[r2SCAN+U] CrTi23O48 (P1): V/N = 11.9 Å3/atom
[DFT-r2SCAN] RbSr2IO6 (#148): bulk modulus K = 58 GPa
[DFT-r2SCAN] Cd2Cr3IrSe8 (#212), (100) face: non-dissociative H2 adsorption energy with the r2SCAN functional = -0.16 eV
[r2SCAN+rVV10] La5Au2Bi3Sb2 (#164): formation energy = -1.17 eV/atom
[DFT-r2SCAN] ScNi4Si (#194), carbon interstitial: Eb of one added C atom = -0.44 eV, excess volume of the cell with one added C atom over the pristine cell = 0.2 Å^3, change in total magnetic moment of the cell on adding one C atom = 0.00 Bohr magnetons
[the study of a defect (r2SCAN, against HSE06's band edges)] BaPbTe2 (#227), potassium at the barium position: energy of formation of the defect with the Fermi energy at the gap centre, in the growth limit that favours it = -0.48 eV
[DFT-r2SCAN] bismuth oxide (Bi2O3) (#5), (101) face: surface energy = 0.37 J/m2
[DFT-r2SCAN] LiNbO2 (P63/mmc): calculated density = 5.75 g/cc, energy above the lowest-energy combination of other phases = -117 meV atom⁻¹, E_coh per atom = 6.02 eV/atom